First-principles data

Task: estimate the r²SCAN+rVV10 result for Rb2NaPuCl6 (P21/c).
Answer: distance to the next valence band of its spin 0.00 eV and distance to the valence top of the other spin 2.64 eV

Task: estimate the r²SCAN+U result for monoclinic Fe$_{3}$O$_{14}$P$_{4}$Zn (P2$_{1}$/c).
Answer: distance to the next valence band of its spin 0.00 eV and distance to the valence top of the other spin 0.86 eV